Computed values

[HSE06 on r²SCAN geometries] amorphous phase of InGaZnO₄ (270 K/ps quench), O atom (bonded to 1 In, 1 Ga and 1 Zn at 1.83 to 2.07 Å) (the higher in coupling of 2 such), non-defective cell, melt-quench realization 1 (remark: such values missed their lab check; a learned potential made the glass; the sign means little, as η is near 1): nuclear quadrupole coupling constant C_Q of ¹⁷O = 5.16 MHz